First-principles data

SScTe (space group Cmcm), Cl_Te, on 1 of 12 sublattice sites; optB88-vdW; density of states within about 0.4 eV of the Fermi level: 0.321 states/eV per atom